## monoclinic HfO<sub>2</sub> [#14], Au<sub>Hf</sub>, net spin 0 μB at charge +1 and 1 μB at charge 0, in a metastable form at charge 0
HISS results
remark: one charge is never the lowest (negative U)
ΔQ (+1/0): 2.27 amu^½ Å
maximum displacement of any atom between the q = +1 and q = 0 geometries: 0.26 angstrom